Computed values

1. the reaction SiH3N(CH3)2* → SiH2N(CH3)2* + H* on Ni/Si-terminated NiSi(111) precovered with 2.6 PF3 per nm², 1.16 nm² cell: rev-vdW-DF2 (remark: the saddle has no imaginary mode on a rigid slab; the layer rearranges into a higher form than its reference, and a lower one may exist) length of the breaking Si-H bond in the transition state 1.78 Å, q$_{Bader}$(ads) at the TS -0.02 e, zero-point vibrational energy correction to the forward reaction barrier -0.01 eV
2. the reaction SiH2I2* → SiHI2* + H* on Si-terminated NiSi2(111) precovered with 15.6 Ni per nm², 1.15 nm² cell: rev-vdW-DF2 length of the breaking Si-H bond in the transition state 2.42 Å, ν‡ (magnitude of the imaginary frequency, fixed slab) 218 1/cm, q$_{Bader}$(ads) at the TS -0.10 e, zero-point vibrational energy correction to the forward reaction barrier -0.03 eV
3. Si$_2$H$_6$(ads) → SiH$_3$SiH$_2$(ads) + H(ads) on MoSi$_2$(112) (tetragonal, Si termination, Cl precoverage 8.1 nm⁻²), cell cross-section 1.24 nm^2: rev-vdW-DF2 (remark: the layer has a lower arrangement that the search missed; the saddle has no imaginary mode on a rigid slab; the surface itself rearranges; the layer rearranges into a higher form than its reference, and a lower one may exist; may include a further rebuilding of the surface) length of the breaking Si-H bond in the transition state 1.68 Å, q$_{Bader}$(ads) at the TS 0.02 e, zero-point vibrational energy correction to the forward reaction barrier -0.02 eV
4. reaction Si$_3$H$_8$* → SiH$_3$SiHSiH$_3$* + H* on Si-terminated MnP-type RhSi(011) (axes b < a < c) precovered with 12.6 Si per nm², cell cross-section 1.58 nm^2: rev-vdW-DF2 (remark: the search may have missed a lower arrangement of the layer) length of the breaking Si-H bond in the transition state 1.67 Å, ν‡ (magnitude of the imaginary frequency, fixed slab) 136 1/cm, q$_{Bader}$(ads) at the TS -0.21 e, zero-point vibrational energy correction to the forward reaction barrier -0.07 eV
5. SiH$_4$* ⟶ SiH$_3$* + H* on a 2.7 nm⁻² Cp-precovered, Si-terminated CoSi$_2$(111) surface, cell cross-section 1.49 nm^2: rev-vdW-DF2 (remark: the barrier may be too high, as the path starts above the reactants' lowest state; the layer rearranges into a higher form than its reference, and a lower one may exist; the search may have missed a lower arrangement of the layer; the saddle is mainly another motion than the bond's breaking) length of the breaking Si-H bond in the transition state 1.57 Å, ν‡ (magnitude of the imaginary frequency, fixed slab) 47 1/cm, q$_{Bader}$(ads) at the TS 0.01 e, zero-point vibrational energy correction to the forward reaction barrier -0.03 eV
6. the reaction SiH3N(CH3)2* → SiH2N(CH3)2* + H* on Si-terminated C54-TiSi2(111) precovered with 5.9 I per nm², 1.36 nm² cell: rev-vdW-DF2 (remark: the layer has a lower arrangement that the search missed; the saddle has no imaginary mode on a rigid slab; the surface itself rearranges) length of the breaking Si-H bond in the transition state 2.00 Å, q$_{Bader}$(ads) at the TS -1.01 e, zero-point vibrational energy correction to the forward reaction barrier 0.01 eV
7. bond scission in SiH$_2$F* yielding SiHF* + H* on Si-terminated HfSi(210) (axes chosen so that b < c < a): rev-vdW-DF2 length of the breaking Si-H bond in the transition state 2.04 Å, ν‡ (magnitude of the imaginary frequency, fixed slab) 714 1/cm, q$_{Bader}$(ads) at the TS -0.72 e, zero-point vibrational energy correction to the forward reaction barrier -0.09 eV